PBEsol predicts that Hf₂TiSnO₈ (space group Immm) (under uniaxial strain of -0.75% in the [010] direction) has a hole mass (harmonic mean over directions) of 1.795 m_e, an energy relative to the unstrained cell of 0.834 meV/atom and a uniaxial stress, positive in tension of -2.687 GPa. r2SCAN gives Sn₃Ge₃Si₆N₁₆ (space group P1) ((010) biaxial strain, ε = -1.5%) (remark: doubtful) a hole mass (harmonic mean over directions) of 1.586 m_e. revTPSS predicts that PbHg₂Zn₂S₅ (space group Imm2) (same cell size and shape as CdHg₂Zn₂S₅) has a hole mass (harmonic mean over directions) of 4.826 m_e. r2SCAN gives Pb₂TiSnO₆ (space group Pmm2) ([010]–[001] shear strain: +1.8%) (remark: doubtful) a hole mass (harmonic mean over directions) of 0.639 m_e.